Calculations on Sn_2 on clean C54 TiSi2(001) (lowest-energy structure found, unreacted with the surface) with RPBE (remark: the same calculation in r2SCAN+rVV10 missed its lab check; the thin slab distorts; the surface is metastable, as it has a lower form) yield a per-atom dissociation energy of the supported cluster into isolated adatoms of -0.04 eV, an energy cost of splitting off one atom as an isolated adatom of -0.08 eV and a per-atom atomization energy of the supported cluster, to free atoms and the bare surface of 3.29 eV. Calculations on La replacing Al near the interface of an amorphous Al2O3 layer on amorphous InGa3Zn2O8 (0.4 Å deep in the a-InGa3Zn2O8 layer measured from interface 1, bonded to 5 O) with HISS (remark: one site in one model; a metastable level in HSE06; the glass itself may hold the carrier; includes a wider rearrangement of the stack; involves a charge at which the stack's own anions bond to each other; not converged with the cell's size) yield a thermodynamic transition level ε(+2/+1) relative to the valence band maximum of amorphous InGa3Zn2O8 of 3.39 eV. Calculations on Ir on Zr's site in monoclinic ZrO2 (P21/c) (net spin 3 μB at charge +2 and 2 μB at charge +1) with HISS (remark: the spin is unsure; such values missed their lab check) yield a vertical transition energy for radiative electron capture, initial charge state +2 of 3.85 eV and a vertical excitation energy from the defect level to the CBM, initial charge state +1 of 5.69 eV. Calculations on an O atom (neighbours Ga at 1.92 Å (which has 5 O), Ga at 1.94 Å (3 O), Zn at 2.02 Å (4 O), Zn at 2.05 Å (4 O); 2.94 Å from the defect) at an O vacancy holding one H (charge +1; as H on metal; the missing O was bonded to 2 Ga and 2 Zn; nearest metals Ga at 2.2 Å, Zn at 2.4 Å, Ga at 2.4 Å, Zn at 2.6 Å and Ga at 3.5 Å) in amorphous Ga-Zn oxide (Ga:Zn = 2:1) with DFT (r2SCAN) (remark: not checked against measurements; a learned potential made the glass; without the cell's charged background, about 0.2 eV higher per unit of positive charge; with the core hole its sign may differ) yield an initial-state O 1s core-level shift (CLS) from the mean O binding energy in the defect-free film of 0.09 eV and an initial-state chemical shift of the O 1s XPS binding energy from the same atom's defect-free value of 1.20 eV. Calculations on a surface W atom (bonded to 10 W, and to N and Ti of the adsorbate; 0.1 Å above the adsorbate-free surface's top heavy atom) beside the adsorbed product of the step Ti(NMe2)3* → Ti(NMe2)2* + NMe2* (earlier: Ti(NMe2)4 dissociates at its bond to NMe2) on bare W(110) (coverage 0.88 per nm²) with PBEsol ΔSCF on r²SCAN+rVV10 geometries (remark: its lab check passed, but had no case like this; the product may have lower forms) yield a W 4f7/2 binding energy (referenced to the Fermi level, calibrated to one measured line) of 31.28 eV and a W 4f7/2 core-level shift with respect to the substrate line of -0.11 eV. Calculations on the band of the scissor of CH2 bonded to N and Ru (mixed with the umbrella of CH3 bonded to N; one mode per cell) at the reacting site after the step NMe2* → MeN=CH2* + H* (earlier: NMe2 is adsorbed alone) on clean Ru(0001) (cell covering 1.0 square nanometres) with r²SCAN+rVV10 (remark: such values missed their lab check in r2SCAN+rVV10; the product may have lower forms) yield an ω_harm of 1441 cm⁻¹. With HSE06 on r²SCAN geometries, we obtain for a Zn atom (bonded to 4 O; 3.90 Å from the defect) at an O vacancy holding one H (charge +1; as H on metal; the missing O was bonded to 1 Ga and 3 Zn; nearest metals Ga at 1.9 Å, Zn at 2.0 Å, Zn at 2.5 Å, Zn at 2.6 Å and Zn at 3.5 Å) in amorphous Ga-Zn oxide (Ga:Zn = 1:2) (remark: such values missed their lab check; a learned potential made the glass) a ⁶⁷Zn quadrupole coupling constant (C_Q) of 23.4 MHz. With binary-encounter-Bethe (BEB) theory on G0W0 levels//ωB97X-D3(BJ), we obtain for gaseous LaI3 (name: lanthanum triiodide) (remark: not checked against measurements) a total EI cross section (10 eV) of 0.159 Å², a total EI cross section (12 eV) of 3.33 Å², a total EI cross section (15 eV) of 8.16 Å², a total EI cross section (20 eV) of 13.7 Å², a total EI cross section (30 eV) of 19.6 Å² and a total EI cross section (50 eV) of 22.6 Å². Calculations on a C atom (in C6H18N3Si; bonded to 3 H and N; one of 6 alike) of the adsorbed product of the step N-H* + SiH(NMe2)3 → N-Si(NMe2)3* + H2 on (0001) surface of β-Si3N4 with NH2 and NH coverages of 6.0 and 6.0 nm⁻² (θ = 0.67 nm⁻²) with HSE06 ΔSCF on r²SCAN+rVV10 geometries (remark: its lab check passed, but had no case like this; the product may have lower forms) yield a C 1s binding energy (referenced to the vacuum level of the adsorbate-free surface, calibrated to one measured line) of 290.04 eV. With hybrid DFT (HSE06), we obtain for vanadium (V, which isn't a vacancy) on Si's site next to a vacancy of C in 4H-SiC (P63mc) (4H polytype, charge +2, spin 1/2, on the hexagonal site of C and the quasi-cubic site of Si, about Cs symmetry, nucleus: V with 3 C at 1.93 to 2.06 Å, part of the defect and with the most spin) (remark: transition-metal guests' couplings missed their lab check; the orbital term is left out, and may be large) an A(⁵¹V) principal value (smallest in magnitude) of -46.0 MHz, a ⁵¹V principal hyperfine parameter A_ii of intermediate magnitude of 82.5 MHz, an A(⁵¹V) principal value (largest in magnitude) of -229 MHz and a core-electron contribution to the ⁵¹V Fermi contact coupling of -252 MHz. Calculations on the gas-phase protolysis Si(CH3)4 + CH3C(O)OH → Si(CH3)3(OC(CH3)(O)) + CH4 with r²SCAN-D4//ωB97X-D3(BJ) (remark: the same calculation in ωB97M-V missed its lab check on activation energies) yield an activation enthalpy at 298 K relative to the separated reactants on the singlet surface of 148.8 kJ mol⁻¹. With RPBE//rev-vdW-DF2, we obtain for adsorbed IrF6 on IrAl(110) (mixed Al/Ir termination, C2H5 precoverage 3.9 nm⁻²) (1.02 nm² of surface per periodic cell) (remark: the same calculation in rev-vdW-DF2 missed its lab check on clean surfaces) an adsorbate binding energy (negative = attractive) of -2.52 eV. Calculations on rock salt-type AlN:Li,P (4.17% Li, 4.17% P, relative to all cations) (fully relaxed Al44Li2P2N48 supercell, one special quasi-random structure) with DFT (r2SCAN) (remark: the same calculation in r2SCAN+rVV10 missed its lab check) yield an energy above the wurtzite phase of 366.8 meV per formula unit. With DFT (r2SCAN), we obtain for a Zn atom (bonded to 4 O at 1.93 to 1.99 Å) in non-crystalline Ga-Zn oxide of metal composition Ga:Zn = 1:5 (quenched structure 3, no defects) (remark: such values missed their lab check; a learned potential made the glass; the sign means little, as η is near 1) a ⁶⁷Zn quadrupole coupling constant (C_Q) of 14.0 MHz and an electric field gradient asymmetry parameter of 0.93. Calculations on MeOH adsorbed on graphite(0001) (molecularly adsorbed at 0.77 per nm²) with r²SCAN+rVV10 yield a min. nonbonded d(H···C), H in adsorbate, C in surface of 2.58 Å, a largest-magnitude change in C-O bond length on adsorption (signed) of -0.002 Å, a largest-magnitude change in C-H bond length on adsorption (signed) of 0.002 Å and a largest-magnitude change in O-H bond length on adsorption (signed) of 0.001 Å. With binary-encounter-Bethe (BEB) theory on G0W0 levels//ωB97X-D3(BJ), we obtain for gaseous SiHFCl (name: chlorofluorosilyl radical) (remark: not checked against measurements) a total EI cross section (10 eV) of 0.0440 Å², a total EI cross section (12 eV) of 0.230 Å², a total EI cross section (15 eV) of 0.925 Å², a total EI cross section (20 eV) of 2.57 Å², a total EI cross section (30 eV) of 5.06 Å² and a total EI cross section (50 eV) of 7.12 Å². With DFT-PBEsol, we obtain for complex of one Mo atom on an Si site and one Si vacancy in tetragonal MoSi2 (molybdenum disilicide) (#139) (remark: not checked against measurements; uses lower magnetic states in which it wasn't relaxed; may not be converged with the cell's size) a pairing energy (Si vacancy and Mo on Si's site, isolated defects minus complex) of 1.89 eV. Calculations on the transition state of the gas-phase protolysis Pt(CH3)3Cp + HI → Pt(CH3)3I + CpH (singlet path) with ωB97X-D3(BJ) yield a Pt-C distance (breaking bond) of 2.39 Å, a MBO(Pt–C) for the breaking bond of 1.08, a H-I distance (breaking bond) of 2.12 Å, a MBO(H–I) for the breaking bond of 0.48, a Pt-I distance (forming bond) of 4.00 Å and a Mayer bond order (MBO) of the Pt–I bond being formed of 0.06. Calculations on Ta on Ni's site in Ni3Si (Pm-3m) (rich limits set by the pure elements or spontaneous vacancies, ignoring other compounds) with optB86b-vdW on r²SCAN geometries (remark: not checked against measurements) yield a solution energy of Ta under Ni-rich conditions, relative to bulk Ta of 0.96 eV and a solution energy of Ta under Si-rich conditions, relative to bulk Ta of 0.36 eV. Calculations on the reaction Ni(iPr-dad)* → Ni* + iPr-dad* on Ni/Si-terminated NiSi(010) (axes b < a < c) (iPr-dad: 1,4-diisopropyl-1,4-diazabutadiene) with harmonic transition-state theory on rev-vdW-DF2 (remark: this method missed its lab check on barriers; the surface itself rearranges) yield a log10(k_1/s⁻¹), forward step, T = 200 °C of 8.2, a log10(k_1/s⁻¹), forward step, T = 300 °C of 9.0 and a log10(k_1/s⁻¹), forward step, T = 400 °C of 9.5. Calculations on W_Mo–H_ad defect pair in a free-standing trigonal-prismatic (2H) MoTe2 monolayer with r²SCAN+rVV10 (remark: the same atoms are lower as another defect; such values missed their lab check) yield a (+/0) defect level above the top of the valence band of 0.73 eV, a (+/0) defect level below the bottom of the conduction band of 0.44 eV, an ε(+1/0) vs. vacuum of -4.34 eV, a (0/-) defect level above the top of the valence band of 1.17 eV, a (0/-) defect level below the bottom of the conduction band of 0.01 eV and an ε(0/-1) vs. vacuum of -3.91 eV. Calculations on polar orthorhombic HfO2 (space group 29) with cation-site Nd at 6.25% and compensating O vacancies on 1.56% of the O sublattice (biaxially strained (+2%) (111) film, single Hf30Nd2O63 SQS, coherent polarization reversal, O-crossing path through Pbcm (cation planes traversed)) with DFT (r2SCAN) (remark: the same calculation in r2SCAN+rVV10 missed its lab check; real films switch at far lower fields) yield an E_c,int from the path's maximum slope, forward direction of 19.5 MV/cm and an intrinsic switching field from the maximum slope of the energy path, backward of 18.6 MV/cm. Calculations on dissociative loss of I from Al(N(CH3)2)3I* to Al(N(CH3)2)3* + I* on Al-terminated ZrAl3(110) of D0₂₃ type with r²SCAN+rVV10//rev-vdW-DF2 (remark: the same calculation in rev-vdW-DF2 missed its lab check) yield a reaction barrier measured from the adsorbed reactant of 0.58 eV. Calculations on the (V_Hf–H_i) defect complex in orthorhombic HfO2 (hafnium dioxide) (#29) (charge -1, C1 symmetry, local vibrational mode: the 2nd highest of 3, a bend or wag of H across its bond to O) with RPBE at r²SCAN's lattice yield a harmonic vibrational wavenumber of 1036 cm⁻¹. With DFT (r2SCAN), we obtain for tetragonal-phase HfO2 (P42/nmc) with substitutional carbon on 3.12% of the anion sublattice and 3.12% of oxygen sites left empty as compensating vacancies (σ = 0, Hf32C2O60 supercell) (remark: the same calculation in r2SCAN+rVV10 missed its lab check; the tetragonal cell is distorted, and is tetragonal only on average) an energy relative to the polar o-phase (Pca2_1) of -16.2 meV per formula unit. Calculations on a Ga atom (bonded to 4 O at 1.81 to 1.87 Å) in amorphous In-Ga-Zn oxide (In:Ga:Zn = 1:4:1) (defect-free, quenched sample 4) with HSE06 on r²SCAN geometries (remark: such values missed their lab check; a learned potential made the glass; the sign means little, as η is near 1) yield a gallium-71 quadrupolar coupling C_Q of -14.2 MHz. With rev-vdW-DF2//r²SCAN+rVV10, we obtain for the etch step PF3(g) → F (on 1 Ge) + PF2 (on 1 Ge) (PF3 breaking its P-F bond) on bare Ge(111), with adatoms and rest atoms (2×2) (computational cell spanning 1.66 nm² in the surface plane) (remark: not checked against measurements; a lower path may exist) an E_a (from the adsorbed state) of 1.05 eV, a barrier height relative to the separated reactants of 0.75 eV, a reverse barrier of 0.75 eV and an overall energy barrier (largest rise from any state to a later one) of 1.05 eV. Calculations on Cl-doped CdTe (F-43m, 4.5×10²⁰ cm⁻³, 3.12% of Te sites substituted) (neutral dopants in a periodic supercell, lattice constants fixed at the undoped r2SCAN+rVV10 values, without SOC) with HSE06 on r²SCAN geometries (remark: this method missed its lab check; the sampled k-points may miss some valleys) yield an electron conductivity effective mass of 0.357 mₑ and a bare free-carrier plasmon energy of 1.32 eV. Calculations on an O atom (bonded to 3 Ga; 3.07 Å from the defect) at an O vacancy (charge 0; the missing O was bonded to 1 Ga and 3 Zn; nearest metals Zn at 1.6 Å, Ga at 1.6 Å, Zn at 1.8 Å, Ga at 3.0 Å and Zn at 3.0 Å) in amorphous Ga-Zn oxide (Ga:Zn = 1:1) with DFT (r2SCAN) (remark: such values missed their lab check; a learned potential made the glass) yield a ¹⁷O quadrupolar coupling constant C_Q of 5.76 MHz and an electric field gradient asymmetry parameter of 0.52. Calculations on an m-ZrO2 (001) slab in vacuum (P21/c, 6 cation layers) (2×1 cell, bare, 2 Dy on Zr sites and 1 O vacancy per 54 Å² cell, dopants in the outermost cation layer) with r²SCAN+rVV10 (remark: not checked against measurements; the k-mesh can miss a band edge; 4f levels left out) yield an ionization energy of the surface near the dopants of 6.68 eV, an energy from the valence band maximum to the vacuum level at the far face of 7.80 eV, an electron affinity χ on the dopant side of 2.71 eV, an E_EA at the face opposite the dopant side of 3.83 eV and a computed bandgap (counting any surface states) of 3.97 eV. With hybrid DFT (HSE06), we obtain for H_i near the SiO2/Si(001) interface in model 2 (1.4 Å into the Si from interface 1, bonded to 2 Si at charge +1, bonded to 1 Si at charge -1) (remark: one site in one model) a net spin polarization N↑ − N↓ in charge state -1 of 0.00 μB, a H–Si bond length, the shortest bond of the H atom, in charge state -1 of 1.484 Å and an intrinsic atomic orbital charge, H atom, q = -1 of -0.09 e. With hybrid DFT (HSE06), we obtain for Na on Ba's site in tetragonal BaTiO3 (P4mm) (remark: the perfect host is probably unstable at 0 K; the host's gap is unsure; not checked against measurements) a (+/-) defect level above the top of the valence band of 0.63 eV and a (+/-) defect level below the bottom of the conduction band of 2.72 eV.